Al2 Ge1 Ni1 O6 (space group R3) / r2SCAN+U / magnetic moment enhancement for a volume increase of 1%: 0.00 %